Computed values

We ran r2SCAN+D4 on I(Te) in InTe-II (1 in 16) (remark: doubtful: it includes the strain energy of another functional's geometry) and found that its substitution energy is 0.0 eV. We ran PBEsol on Ti substituting for Ge in thortveitite-type Sc2Ge2O7 (C2/m) (1 in 6) and found that its substitution energy is -4.2 eV. When Co(Fe) in Bi2FeAlO6 (R-3, No. 148) (1 in 4) is calculated with PBEsol (remark: not the ground state), the substitution energy is 1.3 eV. We ran PBEsol on Co(Ni) (4-fold site) in Y2IrNi3Ga4 (C222, No. 21) (1 in 9) and found that its substitution energy is 0.4 eV. When Zn(Mg) (12-fold site) in Mg8YAg4 (C2/m, No. 12) (1 in 16) is calculated with SevenNet-0 (machine-learned potential), the substitution energy is 0.0 eV. When Mg substituting for Ca in SrCa2As2 (P-3m1) (1 in 12) is calculated with HSE06, the substitution energy is 0.7 eV. When Ti(W) in D019 WCo3 (P63/mmc, No. 194) (1 in 6) is calculated with PET-OMat-S (machine-learned potential), the substitution energy is -0.9 eV. We ran r²SCAN on Cl substituting for O in ScCuOS (R-3m) (1 in 8) and found that its substitution energy is 4.5 eV. We ran MACE-MPA-0 (machine-learned potential) on C substituting for N (site 1 of 7) in Zr3Ti3NbN7 (Cm) (1 in 21) and found that its substitution energy is 1.4 eV. We ran PET-OMat-S+D3(BJ) (machine-learned potential) on Ge(Si) in SrSi2 (P4332, No. 212) (1 in 16) and found that its substitution energy is -0.1 eV. When P(O) (next to 2 Ru) in RuWO5 (Pmma, No. 51) (1 in 20) is calculated with PBEsol, the substitution energy is 4.3 eV. We ran r2SCAN+SOC on In substituting for Cu in Cu2ZnSnSe4 (I-42m) (1 in 10) (remark: doubtful) and found that its substitution energy is 0.5 eV. When Ta(Ge) in chalcopyrite ZnGeAs2 (1 in 8) is calculated with r2SCAN+rVV10, the substitution energy is 1.2 eV. When Pt(Pd) (4-fold site) in Pd3Te4 (I41/amd, No. 141) (1 in 12) is calculated with PBEsol, the substitution energy is 0.2 eV. We ran r²SCAN on In(Tl) (6-fold site) in Cs2Tl3Br5 (C2/m, No. 12) (1 in 9) and found that its substitution energy is 0.5 eV. We ran r²SCAN on Ta(Nb) (4-fold site) in Nb3S (C2, No. 5) (1 in 24) and found that its substitution energy is 0.4 eV. We ran PBEsol on Sb substituting for Mn in MnIn2GeO6 (R3) (1 in 4) and found that its substitution energy is 2.3 eV. We ran AM05 on Mg(Ag) (next to 10 Ag and 2 Pd) in Pd2Ag7 (P-31m, No. 162) (1 in 21) (remark: doubtful: it includes the strain energy of another functional's geometry) and found that its substitution energy is -0.8 eV. When Sb substituting for Si (site 4 of 8) in GeSi2 (Pm) (1 in 16) is calculated with SevenNet-0 (machine-learned potential), the substitution energy is 0.4 eV. We ran PBEsol on Sc substituting for Hf (13-fold site) in Hf6RhSn2 (P-62m) (1 in 18) and found that its substitution energy is -0.2 eV. When Mn(Ni) in NiAl3 (Pnma, No. 62) (1 in 8) is calculated with r²SCAN, the substitution energy is 1.6 eV. When La(Hf) (8-fold site) in Hf5Ge3 (P63/mcm, No. 193) (1 in 20) is calculated with LDA (remark: doubtful: it includes the strain energy of another functional's geometry), the substitution energy is 2.2 eV. When Ru(Ir) in BaIr2Ga9 (P6/mmm, No. 191) (1 in 4) is calculated with SevenNet-0 (machine-learned potential), the substitution energy is 0.1 eV. We ran HSE06 on Pt(Pd) (site 3 of 3) in Sr2Pd4Ge3Si (P-4m2, No. 115) (1 in 16) (remark: doubtful: it includes the strain energy of another functional's geometry) and found that its substitution energy is -0.5 eV.